First-principles data

FrRbI2 (francium rubidium iodide) (space group R-3m)
functional: r²SCAN + SOC
valence-band spin splitting: 0.00 meV
linear spin-splitting coefficient for holes: 0.00 eV Å
conduction band spin-splitting energy: 0.00 meV
CB spin-splitting coefficient α: 0.00 eV Å

Sr2Mg2Sb3 (strontium magnesium antimonide) (space group C2/m)
functional: r²SCAN + SOC
valence-band spin splitting: 0.00 meV
linear spin-splitting coefficient for holes: 0.00 eV Å
conduction band spin-splitting energy: 0.00 meV
CB spin-splitting coefficient α: 0.00 eV Å

Li4AlNbO6 (space group C2)
functional: r²SCAN + SOC
valence-band spin splitting: 7 meV
conduction band spin-splitting energy: 0.00 meV

C5H13N3O5 (space group P21)
functional: r²SCAN + SOC
valence-band spin splitting: 0.00 meV
conduction band spin-splitting energy: 0.00 meV

C13H12F3IN2 (space group P-1)
functional: r²SCAN + SOC
valence-band spin splitting: 0.00 meV
linear spin-splitting coefficient for holes: 0.00 eV Å
conduction band spin-splitting energy: 0.00 meV
CB spin-splitting coefficient α: 0.00 eV Å

MgAl2TiO6 (space group R3)
functional: r²SCAN + SOC
valence-band spin splitting: 24 meV
conduction band spin-splitting energy: 7 meV

PbGe(PO4)2 (space group C2/c)
functional: r²SCAN + SOC
valence-band spin splitting: 0.00 meV
linear spin-splitting coefficient for holes: 0.00 eV Å
conduction band spin-splitting energy: 0.00 meV
CB spin-splitting coefficient α: 0.00 eV Å

TlInBrCl (space group R3m)
functional: r²SCAN + SOC
valence-band spin splitting: 0.00 meV
conduction band spin-splitting energy: 120 meV
CB spin-splitting coefficient α: 0.80 eV Å